Calculated properties

oxygen vacancy with incorporated fluorine near the interface between amorphous HfO2 and the amorphous SiO2 beneath it, depth in a-SiO2 = 1.5 Å, relative to interface 1 by HISS (remark: one site in one model; shallow levels aren't counted) -> stable charge with the Fermi level at the VBM of amorphous HfO2 1 e, stable charge with the Fermi level at the CBM of amorphous HfO2 -1 e
Al substituting for Hf near the a-HfO2/a-Al2O3 interface, distance to interface 2 = 1.1 Å, in a-HfO2, O coordination number 6 by TASK (remark: one site in one model; shallow levels aren't counted) -> stable charge with the Fermi level at the VBM of amorphous HfO2 0.00 e, stable charge with the Fermi level at the CBM of amorphous HfO2 -1 e